Simulation summary

Ir(211): SiH3OC(CF3)(CHC(CF3)(O))* -> SiH2OC(CF3)(CHC(CF3)(O))* + H*
functional: optB88-vdW//rev-vdW-DF2
remark: the same calculation in rev-vdW-DF2 missed its lab check; it probably has a faster way to split; the saddle is mainly another motion than the bond's breaking
activation barrier from the adsorbed reactant: 0.04 eV
energy of the transition state relative to the gas-phase reactant: -2.68 eV

the reaction Ru(PhEt)(chd)* → Ru(cyclo[CH2CHCHCHCHCH])(PhEt)* + H* on Ru(0001) precovered with 5.0 O per nm², 1.59 nm² cell, PhEt: ethylbenzene, chd: 1,3-cyclohexadiene
functional: optB88-vdW//rev-vdW-DF2
remark: the same calculation in rev-vdW-DF2 missed its lab check on clean surfaces' barriers
activation barrier from the adsorbed reactant: 1.33 eV
energy of the transition state less that on the clean surface, both relative to the gas: 0.38 eV

the reaction AlH2(acac)* → AlH2* + acac* on Al/Ni-terminated NiAl(110), acac: acetylacetonate
functional: optB88-vdW//rev-vdW-DF2
remark: the same calculation in rev-vdW-DF2 missed its lab check
activation barrier from the adsorbed reactant: 1.25 eV
energy of the transition state relative to the gas-phase reactant: -0.60 eV

elementary step Ti(CH3C(CH3)O)* ⟶ Ti* + CH3C(CH3)O* on N/Ti-terminated TiN(100)
functional: r2SCAN+rVV10//rev-vdW-DF2
remark: the same calculation in rev-vdW-DF2 missed its lab check
activation barrier from the adsorbed reactant: 2.00 eV

the reaction AlH(EtCp)* → Al(EtCp)* + H* on Al-terminated RuAl(100)
functional: rev-vdW-DF2
remark: this method missed its lab check; the top lies below the separated reactants or products
activation barrier from the adsorbed reactant: 0.58 eV

the reaction cyclo[CH2CH2CH2CHCHCH]* → chd* + H* on Si-terminated tetragonal WSi2(112), chd: 1,3-cyclohexadiene
functional: optB88-vdW//rev-vdW-DF2
remark: the same calculation in rev-vdW-DF2 missed its lab check; the barrier may be too low, as DFT didn't follow the whole path
activation barrier from the adsorbed reactant: 0.82 eV

breakdown of SiClCH3 already adsorbed on copper (111) into CH3* and SiCl*
functional: RPBE//rev-vdW-DF2
activation barrier from the adsorbed reactant: 1.32 eV

Al(CH3)2ClF(ads) → Al(CH3)ClF(ads) + CH3(ads) on Al3Ta(110) with Al termination
functional: RPBE//rev-vdW-DF2
activation barrier from the adsorbed reactant: 1.14 eV